First-principles data

| Crystal | System | Method | Remark | Mean internuclear distance r of the bonds taking part in the stretch [Å] | Cartesian interatomic force constant along the bond [eV/Å²] |
|---|---|---|---|---|---|
| 2×1-reconstructed (100) face of germanium with each row consisting of identically oriented SH–Ge–Ge–H dimers | band of the symmetric C-H stretch of CH3 bonded to Si (3 modes per cell) at the reacting site after the step S-H* + SiMe3(NMe2) → S-SiMe3* + HNMe2, slab model with a cell area of 1.3 nm² | r²SCAN+rVV10 | the product may have lower forms | 1.094 | 30.1 |